Calculated properties

According to PBEsol, Ga4PN3 (P-43m) has an E_mix (ref. GaP and GaN, both F4̄3m) of 206.5 meV/atom.
At the PBEsol+D3(BJ) level, cubic Ga₄P₃N (P4̄3m, no. 215) (remark: doubtful: it includes the strain energy of another functional's geometry) shows an E_mix (ref. GaP and GaN, both F4̄3m) of 150.8 meV/atom.
At the PET-MAD-S 1.6 (machine-learned potential) level, tetragonal Ga₂PN (P4̄m2, no. 115) shows an E_mix (ref. GaP and GaN, both F4̄3m) of 247.0 meV/atom.